{"compound": "low quartz (SiO₂)", "system": "gold in an interstitial position, charge 0, spin 1/2, about C1 symmetry, nucleus: O with 2 Si at 1.61 to 1.71 Å, 2.51 Å from the atom with the most spin", "method": "PBEsol on HSE06 geometries", "remark": "this charge is never the stable one", "isotropic ¹⁷O hyperfine coupling a [MHz]": -69.0, "axial ¹⁷O hyperfine coupling b (A∥ = a + 2b) [MHz]": -23.8, "quadrupole coupling eQVzz/h of ¹⁷O [MHz]": -4.39, "net spin on the atom (in its Voronoi cell) [electrons]": 0.150}
{"compound": "monoclinic HfO₂", "space_group": "P2₁/c, #14", "system": "complex formed by tin incorporated on the hafnium sublattice and hydrogen in an interstitial position, charge 0, spin 1/2, about C1 symmetry, nucleus: O with 3 Hf at 2.11 to 2.25 Å and 1 Sn at 2.18 Å, 2.18 Å from the atom with the most spin", "method": "r²SCAN on HSE06 geometries", "remark": "this charge is never the stable one; in a test radical the isotropic part was over 25% off the all-electron value", "isotropic ¹⁷O hyperfine coupling a [MHz]": -49.5, "axial ¹⁷O hyperfine coupling b (A∥ = a + 2b) [MHz]": -5.78}